4H-carborundum, defect pair of substitutional scandium on the silicon site and substitutional scandium on the silicon site, on the quasi-cubic site of Si and the quasi-cubic site of Si, net spin 1 μB at charge -1 and 0 μB at charge -2 / HSE06 (remark: the pair isn't bound at some charges) / transition level above valence band (-1/-2): 0.93 eV / transition level below conduction band (-1/-2): 2.21 eV
monoclinic hafnium(IV) oxide (space group P2₁/c), defect pair of substitutional tantalum on the hafnium site and substitutional tin on the hafnium site, net spin 1 μB at charge 0 and 0 μB at charge -1 / DD-r2SCAN (remark: one charge is never the lowest (negative U)) / transition level above valence band (0/-1): 4.61 eV / transition level below conduction band (0/-1): 1.97 eV